r²SCAN+U predicts that MnCr3(PO4)6 [No. 1] has an electrons per atom (filled shells, Mn 3d) of 4.7, a band centre from the valence band top (filled shells, Mn 3d) of -4.46 eV, an electrons per atom (filled shells, Cr 3d) of 3.9, a band centre from the valence band top (filled shells, Cr 3d) of -3.73 eV, an electrons per atom (filled shells, P 3p) of 1.0 and a band centre from the valence band top (filled shells, P 3p) of -5.44 eV.